We ran r2SCAN meta-GGA on Al₂AuBaMg [Imm2] and found that its theoretical band gap with SOC is 0.00 eV.
We ran r2SCAN+rVV10 on CuDy₂RbSe₄ [Cmcm] and found that its EFG Vzz (Rb) is -1.38 ×10²¹ V/m², its quadrupole asymmetry parameter for rubidium is 0.73, its absolute value of the nuclear quadrupole coupling constant of rubidium is 4.46 MHz, its maximum rubidium nuclear quadrupole resonance (NQR) frequency is 2.42 MHz, its EFG Vzz (Cu) is -2.58 ×10²¹ V/m² and its quadrupole asymmetry parameter for copper is 0.96.
When Al₁₆Os₇Ti₆ [Fm3̄m] is calculated with r2SCAN meta-GGA, the incompressibility is 165 GPa.
We ran r2SCAN meta-GGA on Sc12Fe6Sn [Im-3] and found that its EFG Vzz (Sc) is -2.90 ×10²¹ V/m², its quadrupole asymmetry parameter for scandium is 0.22, its absolute value of the nuclear quadrupole coupling constant of scandium is 15.4 MHz, its maximum scandium nuclear quadrupole resonance (NQR) frequency is 3.29 MHz, its EFG Vzz (Fe) is -4.95 ×10²¹ V/m² and its quadrupole asymmetry parameter for iron is 0.31.